Calculated properties

RhRu5Y6 in Immm, orthorhombic
functional: r2SCAN
average Bader charge of Y: 1.52 e
average Bader charge of Ru: -1.52 e
average Bader charge of Rh: -1.53 e

Bi4In2CaSr2 in C2/m, monoclinic
functional: r²SCAN+rVV10
400–700 nm absorption cross section per volume of a sphere in water in the small-particle limit: 10 μm²/μm³
700–1350 nm absorption cross section per volume of a sphere in water in the small-particle limit: 6.1 μm²/μm³